The band of the bend of OH bonded to Si (mixed with the Si-O stretch of OH bonded to Si; motion of the slab's own bonds; the lower in wavenumber of 2 such; 4 modes per cell) at the reacting site before the step Ge-O-H* + HfCl4 → Ge-O-HfCl3* + HCl (earlier: GeCl4 binds at O-H and loses Cl as HCl, then H2O replaces the grafted group's Cl with OH, releasing HCl (three times)) on α-cristobalite SiO2(101) with 4.9 single silanols per nm² (1.6 nm² cell) was studied in GGA-PBEsol (remark: not checked against measurements), where its infrared intensity (per cell, field normal to the surface) equals 140 km/mol.

one helium atom on suspended defect-free monolayer 1H-MoTe$_2$ (at its minimum within the opening) was studied in r2SCAN+rVV10, where its distance from the sheet's mid-plane equals 0.00 Å, its Bader charge of He equals -0.09 e, its shortest distance from the guest He to the sheet's Mo equals 1.87 Å, its widening of the opening (mean in-plane move of the nearest atoms away from the guest) equals 0.15 Å, its largest displacement of an atom of the sheet equals 0.29 Å and its net spin moment equals 2 μB.

Within RPBE, a 6-atom Sb cluster on bare RuAl(110) (unreacted with the surface) (remark: the same calculation in r2SCAN+rVV10 missed its lab check) is found to have an energy of the heaped or upright form less the flat-lying form of 2.26 eV.

the gas-phase abstraction Rh(MeCp)(chd) + NH2 → Rh(cyclo[C(CH2)CHCHCHCH])(chd) + NH3 (chd: 1,3-cyclohexadiene) was studied in r2SCAN-D4//ωB97X-D3(BJ) (remark: the same calculation in ωB97M-V missed its lab check on transition metals' reaction enthalpies), where its reaction enthalpy at 298 K equals -70.2 kJ/mol.